GeSi2C2Sn (P3m1), (11-20) surface, 5.3 Å film by PBE+D3 -> work function 4.35 eV
orthorhombic CdAl2 (Immm), (100) slab, 13.0 Å thin film by PBEsol -> work function 4.05 eV
hexagonal NiHI (P63/mmc), (11-20) slab, 11.1 Å thin film by PBEsol -> work function 5.23 eV
FeB-type TiSi (Pnma), (010) slab, 5.5 Å thin film by PBE -> work function 4.09 eV